A Nb substitutional on Zr (Nb(Zr)) in monoclinic ZrO₂ (P2₁/c) (charge -1, spin 1, about C1 symmetry, nucleus: Nb with 7 O at 2.11 to 2.28 Å, part of the defect and with the most spin) was studied in DD-PBE0 on HSE06 geometries (remark: transition-metal guests' couplings missed their lab check; much of the isotropic part may be the PAW potential's error; the PAW potential put a test molecule's isotropic part far off; the orbital term is left out, and may be large), where its isotropic hyperfine parameter a(⁹³Nb) equals -235 MHz.